DFT results

Calculations on an O vacancy near the interface of amorphous HfO2 on amorphous InGaZn4O7 (0.9 Å into the amorphous InGaZn4O7 from interface 2) with HSE (remark: one site in one model; the glass itself may hold the carrier; a nearby site is lower; a lower state of another sort isn't counted; a lower structure may be missing; this method missed its lab check) yield an ε(+2/+1) − E_VBM, a-InGaZn4O7 of 1.51 eV. With r²SCAN, we obtain for tin substituting for zinc together with added hydrogen near the amorphous Al2O3/amorphous InGaZn4O7 interface (6.8 Å into the amorphous InGaZn4O7 from interface 1) (remark: one site in one model; a metastable level in HSE06; the glass itself may hold the carrier; the same calculation in HSE06 missed its lab check) an ε(+2/+1) − E_VBM, a-InGaZn4O7 of 0.74 eV.